First-principles data

Compound, Symmetry, Case, Functional, a [Å], Unit-cell parameter b [Å], Cell length c [Å], Density [g cm⁻³], Nearest-neighbor distance averaged over all atoms [Å], Shortest bond length from Ga to its first coordination sphere [Å]
monoclinic In3GaP2As2, Cm, "biaxial ε∥ = -1%, (001) plane", DFT (PBE), 13.88, 4.168, 7.353, 4.956, 2.523, 2.438